First-principles data

| Crystal | Space group | System | Method | Remark | Result |
|---|---|---|---|---|---|
| tetragonal CoGa2 | No. 123 | -2% biaxial strain in the (110) plane | DFT-r2SCAN | - | cell volume per atom 14 Å3/atom |
| hexagonal Li5Ni | No. 189 | on the lattice of Li5Pd | HISS+SOC | without LO-TO splitting | highest optical phonon frequency at Γ 415 1/cm |
| trigonal Zr2TiNbN4 | No. 156 | - | WC | - | theoretical band gap Eg 0.0 eV |
| hexagonal Hf4GeC2S | No. 187 | - | DFT-PBEsol | - | C33 319.8 GPa; C44 143.0 GPa; isotropic Poisson ratio (VRH) 0.221; longitudinal wave speed cL in a polycrystal 5.351 km s⁻¹; polycrystalline shear wave velocity 3.201 km s⁻¹; Debye temperature from elastic constants 427.5 K |
| rhombohedral Ga3Al2N4Sb | No. 160 | - | OFR2 | doubtful | DOS within ~0.2 eV of EF 0.135 states/eV per atom |
| cubic CaRh2 | No. 227 | - | vdW-DF-cx | doubtful: it includes the strain energy of another functional's geometry | enthalpy of formation -0.4 eV per atom |
| tetragonal Y3Au2Ga | No. 123 | +0.75% uniaxial strain along [100] | DFT-HSE06 | - | theoretical band gap Eg 0.0 eV |
| monoclinic Sr3Al2As4 | No. 15 | +1.5% biaxial strain in the (100) plane, other dimensions held | TASK | - | theoretical band gap Eg 2.3 eV |